Calculated properties

Crystal  Space group  Case  Theory  Remark  Result
tetragonal KAgO  I4/mmm, No. 139  -  PBE+D4  -  electron effective mass 0.62 m_0
tetragonal PdCoGeSi  P4mm, No. 99  -  SevenNet-l3i5 (machine-learned potential)  doubtful: it relaxed to a cell whose proportions differ from the given one's by over 8%; without LO-TO splitting  highest-frequency Γ mode without LO–TO splitting 305 cm^-1
orthorhombic W3Ru2Al3  Pmm2, No. 25  -  DFT-PBEsol  -  computed bandgap energy 0.00 eV
trigonal TaWN2  P3m1, No. 156  (0001) biaxial strain, ε = +0.8%  PET-OMAD-S (machine-learned potential)  -  E(ε) − E(0) 1.739 meV/atom; ⟨σ∥⟩ (tension positive) 2.827 GPa